Computed values

Within DFT (r2SCAN), Li4Yb3Ge2N6 (space group C2/m, #12) is found to have an ε′(633 nm) of 3.7 and an imaginary dielectric function ε2(633 nm) of 2.6. NaSrPt6B2 (space group P6/mmm, #191) was studied in DFT (r2SCAN), where its ε′(633 nm) equals -6.3 and its imaginary dielectric function ε2(633 nm) equals 20. Ca3Zn9In2 (space group Immm) was studied in DFT (r2SCAN), where its ε′(633 nm) equals -15 and its imaginary dielectric function ε2(633 nm) equals 23. YRh4In3 (space group R-3m, #166) was studied in DFT (r2SCAN), where its ε′(633 nm) equals 2.2 and its imaginary dielectric function ε2(633 nm) equals 18. Within DFT (r2SCAN), VMo4Ir5 (space group P4/mmm) is found to have an ε′(633 nm) of 3.9 and an imaginary dielectric function ε2(633 nm) of 34. Within DFT (r2SCAN), ScTi5Ir6 (space group Immm, #71) is found to have an ε′(633 nm) of 15 and an imaginary dielectric function ε2(633 nm) of 31. Within DFT (r2SCAN), Ti2PdPtCu2In2 (space group P-4m2, #115) is found to have an ε′(633 nm) of 3.4 and an imaginary dielectric function ε2(633 nm) of 14. Within DFT (r2SCAN), YRh2GeSi (space group I4mm) is found to have an ε′(633 nm) of -1.4 and an imaginary dielectric function ε2(633 nm) of 17. Ag5Au4Al2 (space group P2/m, #10) was studied in DFT (r2SCAN), where its ε′(633 nm) equals -15 and its imaginary dielectric function ε2(633 nm) equals 17. Ti2TaIr (space group P42/mmc, #131) was studied in DFT (r2SCAN), where its ε′(633 nm) equals -2.5 and its imaginary dielectric function ε2(633 nm) equals 36. Mn2CoAl3 (space group P4/mmm) was studied in DFT (r2SCAN), where its ε′(633 nm) equals 0.21 and its imaginary dielectric function ε2(633 nm) equals 18. Within DFT (r2SCAN), SrAu4Ge2 (space group C2/m) is found to have an ε′(633 nm) of -2.1 and an imaginary dielectric function ε2(633 nm) of 23. HfIr3Al2 (space group P4/mmm) was studied in DFT (r2SCAN), where its ε′(633 nm) equals 11 and its imaginary dielectric function ε2(633 nm) equals 14. Ba2Pd4CuSb3 (space group P-4m2) was studied in DFT (r2SCAN), where its ε′(633 nm) equals -1.1 and its imaginary dielectric function ε2(633 nm) equals 11. Within DFT (r2SCAN), Ca2LaYS4 (space group P2/m, #10) is found to have an ε′(633 nm) of 0.08 and an imaginary dielectric function ε2(633 nm) of 1.4. Within DFT (r2SCAN), Ta4AlC3 MAX phase is found to have an ε′(633 nm) of -2.0 and an imaginary dielectric function ε2(633 nm) of 19.